interstitial C near the interface of nitrided SiO2 on the polar faces of 4H-SiC, 5.9 Å into the 4H-SiC from interface 1, the Si face, (0001), of 4H-SiC against nitrided SiO2, bonded to 1 C + 2 Si at charge +2, bonded to 1 C + 3 Si at charge -2 by HSE (remark: one site in one model; this method missed its lab check) → trap energy ET − EV for the +1/0 transition, with respect to the a-SiO₂ valence band 4.12 eV, separation between the amorphous SiO₂ conduction-band edge and the +1/0 trap level, EC − Et 3.35 eV